First-principles data

At the PET-MAD-S 1.6 (machine-learned potential) level, CaSnTe2 (R-3m) shows a lowest Γ-point phonon frequency excluding acoustic modes (imaginary reported as negative) of 61.75 cm⁻¹.

At the rVV10 level, Zr2PbAsTe2 (P-4m2) shows a mean atomic volume of 25.0 Å³/atom.